Computed values

With r²SCAN, we obtain for Zr3Ta4 (space group I4/mmm) a NN Ta–Ta separation of 2.78 angstrom and a Zr–Ta nearest-neighbor distance of 3.02 angstrom. Calculations on NpSbBr6 (space group C2) with r2SCAN+rVV10 yield a DOS effective mass md* of the conduction band of 11 m₀, an effective density of states in the conduction band at room temperature of 9.1e+20 cm^-3, an energy offset of the next same-spin conduction band of 0.05 eV, a hole density-of-states effective mass of 14 m₀, a 300 K effective density of valence-band states NV of 1.4e+21 cm^-3 and an energy offset ΔE to the next same-spin valence band of 0.10 eV. With r2SCAN+rVV10, we obtain for Ra2PoO (space group P4/nmm) a formation energy relative to the convex hull of 0.0 meV/atom, a cohesive energy (E_coh) of 4.40 eV/atom, a ρ_calc of 7.89 g/cm³ and a formation enthalpy with spin-orbit coupling of -2.199 eV/atom. With r2SCAN+U, we obtain for MnSnF6 (space group Fm-3m) a band-gap shift per unit pressure of -60.4 meV/GPa, a computed ∂Eg/∂(ln V) of 4.72 eV, a computed dE_g^dir/d ln V of 4.71 eV, a log-log slope of magnetic moment versus volume of 0.04 and a bulk modulus of 78.0 GPa.